Calculated properties

Ni3AuSn6 (11-20) (R-3m), 4.3 Å film by DFT (PBEsol) (remark: doubtful) => density of states within about 0.2 eV of the Fermi energy 0.552 states/eV per atom
La6Ag5Al, film with its surfaces parallel to the (010) planes, about 8 Å thick ({110} on the underlying cubic axes), with Au for the outermost Ag by DFT (LDA) => density of states within about 0.2 eV of the Fermi energy 0.939 states/eV per atom
Zr5Fe4Rh (110) (P4/mmm), 4.5 Å film by DFT (PBEsol) => density of states within about 0.2 eV of the Fermi energy 1.189 states/eV per atom, spin polarisation in the vicinity of the Fermi level -38.62 %, maximum local spin moment 1.655 Bohr magnetons
Y6Ru5Ag, film with its surfaces parallel to the (001) planes, about 7 Å thick ({110} on the underlying cubic axes), with Os for the outermost Ru by DFT (PBEsol) => density of states within about 0.2 eV of the Fermi energy 1.242 states/eV per atom